clean rutile SnO2(110) surface, ligand transfer O* + Hacnac → O-H* + acnac* (acnac = 4-iminopent-2-en-2-olate), which hands acnac to a top Sn atom (originally bonded to 5 O), cell area 1.29 nm² by r2SCAN+rVV10 (remark: not checked against measurements; sensitive to the slab's thickness) → intrinsic activation energy (relative to the adsorbed reactant) 0.28 eV, transition-state energy vs. reactants at infinite separation -2.50 eV, reverse activation energy 0.53 eV
cadmium-doped wurtzite ZnS (50% of cation sites), σ = 0, monodomain, single SQS configuration, Zn24Cd24S48 by HSE06 (remark: not checked against measurements) → piezoelectric coefficient e33 0.29 C m⁻², piezoelectric coefficient e31 -0.17 C m⁻², piezoelectric coefficient e15 -0.14 C m⁻², e31,f piezoelectric coefficient of a substrate-clamped film -0.29 C m⁻²
amorphous indium gallium zinc oxide with an atomic ratio of In:Ga:Zn = 1:4:1, Zn atom (bonded to 4 O; 3.80 Å from the defect) at interstitial H (charge +1; as a hydroxyl; nearest metals Ga at 2.4 Å, Ga at 2.6 Å, In at 2.6 Å, Zn at 2.8 Å and In at 3.3 Å) by HSE06 on r2SCAN geometries (remark: such values missed their lab check; a learned potential made the glass; includes a lasting rearrangement of the glass) → ⁶⁷Zn quadrupolar coupling constant C_Q -21.4 MHz
Si3N4/Si(001), N atom (bonded to 1 H at 1.02 Å and 2 Si at 1.72 to 1.74 Å; bonded to the added H; 0.1 Å into the amorphous Si3N4 from the interface) at interstitial H (charge +1; 0.9 Å into the amorphous Si3N4 from the interface) in a stack by PBEsol ΔSCF on HSE06 geometries (remark: atoms' shifts narrowly missed their lab check; one small model of the interface; a bond of the stack has broken) → ΔEB(N 1s) referenced to the average line position inside the a-Si3N4 layer without the defect 0.13 eV, nitrogen 1s chemical shift excluding final-state screening, referred to the average photoemission line inside the amorphous Si3N4 film without the defect 0.27 eV, N 1s final-state shift, referenced to the mean peak position in the interior of the pristine amorphous Si3N4 -0.14 eV
α-cristobalite SiO2(101) surface with 4.9 single silanol groups/nm², reaction O-H* + SiH2(NMe2)2 → O-SiH2(NMe2)* + HNMe2 (first ligand exchange), simulation cell of area 1.63 nm² by RPBE//r2SCAN+rVV10 (remark: r2SCAN+rVV10 missed its lab check on barriers; other bonds change too; the saddle may be that of another motion) → activation barrier, largest rise from a minimum to a saddle 0.55 eV, relative energy of the TS (separated reactants = 0) 0.61 eV, reverse activation energy (largest rise from a minimum to a saddle point) 1.33 eV, maximum rise in energy from any state to a later one on the full reaction and desorption profile 0.61 eV
bare MgO(100), O atom (bonded to H and C, and to Mg of the surface; donating an H bond to O) of intact adsorbed hexafluoroacetylacetone (enol), coverage 0.71 per nm² by HSE06 ΔSCF on r2SCAN+rVV10 geometries (remark: not checked against measurements; at best metastable, as a reacted form is lower; a bond of the surface opens) → O 1s CLS relative to the O bonded to H and C in gas-phase hexafluoroacetylacetone (Hhfac) -3.55 eV
shorted capacitor of wurtzite Al0.67Sc0.33N (0001) on Pt(111) and under W-ended WN(0001), 8 cation planes thick, ordered alloy with zigzag chains of the rarer cation, fcc Pt and NiAs-type WN strained to fit the film, abrupt single-domain model, polarized away from the top interface by r2SCAN+rVV10 (remark: not checked against measurements) → out-of-plane polarization change ΔPz from the layered hexagonal phase to the film-center structure at zero field 114.0 μC cm⁻², electric displacement field at the center of the film 118.3 μC cm⁻², through-thickness strain in the middle of the film relative to bulk strained to the same in-plane lattice 1.0 %, mean out-of-plane polar shift between the cation and anion sublattices in the bulk 0.50 Å
amorphous In-Ga oxide (In:Ga = 1:2), Ga atom (bonded to 4 O; 3.37 Å from the defect) at an O vacancy holding one H (charge -1; as H on metal; the missing O was bonded to 1 In and 3 Ga; nearest metals Ga at 1.7 Å, Ga at 1.9 Å, Ga at 2.2 Å, In at 2.5 Å and Ga at 3.4 Å) by HSE06 on r2SCAN geometries (remark: such values missed their lab check; a learned potential made the glass; it may ionize in a larger cell; metals trap two of the electrons, and in HSE06 such forms are almost never as stable as charge +1) → NQCC C_Q for Ga-71 -16.8 MHz
Be and Sn co-doped wurtzite GaN (12.5% and 12.5% of cation sites, respectively), unstressed, one Ga36Be6Sn6N48 SQS, uniform polarity inversion across the flat-layer hexagonal state by r2SCAN+rVV10 → mean anion travel with respect to the cation sublattice 1.264 Å, effective charge of an anion over its travel -2.97 e
the reactant complex of the gas-phase abstraction Hf(CH3O)4 + Br → Hf(CH3O)3(HCHO) + HBr, doublet by PBE0-D3(BJ)//ωB97X-D3(BJ) (remark: not checked against measurements) → relative enthalpy ΔH at 298 K (isolated reactants taken as zero) -40.7 kJ mol⁻¹
interstitial H near the interface of HfO2/SiO2 on Si0.75Ge0.25(001) strained to Si, 0.3 Å into the amorphous SiO2 from interface 4, the lower (001) face of Si0.75Ge0.25 against SiO2, bonded to 1 O at charge +1, bonded to 1 Si at charge -1 by HISS (remark: one site in one model; shallow levels aren't counted; its depth differs with its charge) → stable charge state at the VBM of Si0.75Ge0.25 1 e, thermodynamically stable charge state at EF = E_CBM in Si0.75Ge0.25 -1 e
amorphous In-Zn oxide (In:Zn = 1:2), O atom (bonded to 1 In and 3 Zn; 3.18 Å from the defect) (the higher in coupling of 2 such) at an O vacancy holding one H (charge -1; as H on metal; the missing O was bonded to 3 In and 2 Zn; nearest metals In at 1.8 Å, Zn at 2.1 Å, In at 2.3 Å, In at 2.8 Å and Zn at 2.9 Å) by HSE06 on r2SCAN geometries (remark: such values missed their lab check; a learned potential made the glass; it may ionize in a larger cell; metals trap two of the electrons, and in HSE06 such forms are almost never as stable as charge +1) → ¹⁷O quadrupole coupling C_Q (eQV_zz/h) 2.22 MHz
am-Ga2O3, O atom (bonded to 3 Ga; 3.03 Å from the defect) at interstitial H (charge -1; as H on metal; nearest metals Ga at 1.5 Å, Ga at 2.5 Å, Ga at 2.8 Å, Ga at 3.0 Å and Ga at 3.2 Å) by HSE06 on r2SCAN geometries (remark: such values missed their lab check; a learned potential made the glass; usually not the lowest form at this charge; includes a lasting rearrangement of the glass) → ¹⁷O quadrupole coupling C_Q (eQV_zz/h) 6.68 MHz
decomposition of adsorbed HfI4 to adsorbed HfI3 and adsorbed I on silicon-terminated HfSi(210) (indexed with b < c < a) by harmonic transition-state theory on rev-vdW-DF2 (remark: this method missed its lab check on barriers) → log10 k_fwd (s⁻¹) at 200 °C 10.5, log10 k_fwd (s⁻¹) at 300 °C 10.8, log10 k_fwd (s⁻¹) at 400 °C 11.0, log10(k_rev/s⁻¹) at 300 °C, per site at unit coverages 11.0, common logarithm of the reaction probability per molecule striking the surface from the gas at 300 °C 0.0
ZrSiO4 [I41/amd], interstitial Mo by HSE06 (remark: a lower state may be missing; less sure for a partly filled d or f shell; an unsure finite-size correction; the host's gap may be too narrow; this method missed its lab check) → ε(6+/5+) − Ev 0.48 eV, Ec − ε(6+/5+) 5.97 eV
zinc-blende GaP [F-43m], Si on Ga's site next to a vacancy of P, charge +1, spin 1/2, about Cs symmetry, nucleus: Ga with 4 P at 2.36 to 2.37 Å, 7.66 Å from the atom with the most spin, mean of 2 alike by HSE06 (remark: this charge is never the stable one) → net unpaired spin inside the atomic Voronoi polyhedron 0.010 electrons, s contribution to the site's PAW-sphere spin magnetisation 0.002 electrons, p-projected spin magnetization within the atom's PAW sphere 0.006 electrons, d-orbital spin population in the atom's PAW sphere 0.001 electrons
amorphous gallium zinc oxide with an atomic Ga:Zn ratio of 2:1, O atom (bonded to 3 Ga at 1.88 to 1.91 Å), sample 8, generated by quenching, no defect introduced by LAK on r2SCAN geometries (remark: such values missed their lab check; a learned potential made the glass) → ¹⁷O quadrupole coupling C_Q (eQV_zz/h) 5.03 MHz
amorphous indium gallium zinc oxide with an atomic ratio of In:Ga:Zn = 2:1:1, O atom (bonded to 3 In and 1 Ga; 2.77 Å from the defect) at an O vacancy (charge 0; the missing O was bonded to 3 In and 1 Zn; nearest metals In at 1.8 Å, Zn at 2.1 Å, In at 2.3 Å, In at 2.3 Å and Ga at 3.3 Å) by r²SCAN (remark: such values missed their lab check; a learned potential made the glass) → ¹⁷O quadrupole coupling C_Q (eQV_zz/h) -2.97 MHz, asymmetry parameter of the nuclear quadrupole interaction 0.73
amorphous indium gallium zinc oxide with an atomic ratio of In:Ga:Zn = 3:2:1, O atom (bonded to 1 In, 1 Ga and 2 Zn at 1.91 to 2.22 Å), sample 4, generated by quenching, no defect introduced by r2SCAN with semicore states (remark: such values missed their lab check; a learned potential made the glass) → ¹⁷O quadrupole coupling C_Q (eQV_zz/h) 3.83 MHz
aminated monoclinic HfO2(001) with 3.8 × 10¹⁴ cm⁻² bridging NH2 and 3.8 × 10¹⁴ cm⁻² bridging OH, surface N atom (bonded to 2 H and Hf, and to O of the adsorbate; 0.6 Å above the adsorbate-free surface's top heavy atom) beside adsorbed atomic O, surface coverage 0.95 nm⁻² by PBEsol ΔSCF on r2SCAN+rVV10 geometries (remark: its lab check passed, but had no case like this; the surface is metastable, as it has a lower form; at best metastable, as a reacted form is lower; a bond of the surface opens) → N 1s core-level binding energy (CLBE, from the surface's pre-adsorption vacuum level, aligned to one measured peak) 405.34 eV
Si_W substitutional defect in amorphous W50Si20N30, arithmetic mean over sites by RPBE on r2SCAN geometries (remark: not checked against measurements; a learned potential made the glass; some hops don't start from their lowest state; sites were chosen for an easy hop of the host's atom) → Em (hop into adjacent W vacancy) 0.62 eV
a shorted capacitor of wurtzite Al0.67Sc0.33N (0001) between Ti-ended TiN(111) electrodes, 8 cation planes thick, ordered alloy with zigzag chains of the rarer cation, rock-salt TiN strained to fit the film, abrupt single-domain model, with Ru in place of the metal of the electrode's first plane at its top interface by PBEsol on r2SCAN+rVV10 geometries (remark: not checked against measurements; the electrode is strained by up to 5.6%; an electrode reconstructed) → ΦBn(P↑) − ΦBn(P↓), averaged over both interfaces -0.40 eV, energy asymmetry between the polar states, E(Pup) − E(P_down) -1.98 J m⁻²
monolayer ZrS2 on a polar monolayer of CuBiP2S6, √3×√3 on 1×1 cells, rotated by 30°, the polar layer strained to fit, the polar layer's dipole away from ZrS2, which lies on its side without the Cu by optB86b-vdW (remark: not checked against measurements) → vacuum-aligned VBM (upper-side vacuum) -6.431 eV, vacuum-aligned CBM (top-side vacuum reference) -5.455 eV
clean Ta(110), surface Ta atom (bonded to 10 Ta, and to Cl and Hf of the adsorbate; 0.1 Å below the adsorbate-free surface's top heavy atom; one of 2 alike) beside intact adsorbed HfCl4, surface coverage 0.81 nm⁻² by PBEsol ΔSCF on r2SCAN+rVV10 geometries (remark: its lab check passed, but had no case like this; partly dissociated, with a bond stretched by over 18%) → EB(Ta 4f7/2) (EF = 0, calibrated to one experimental line) 21.69 eV, XPS chemical shift of Ta 4f7/2 from the substrate component 0.13 eV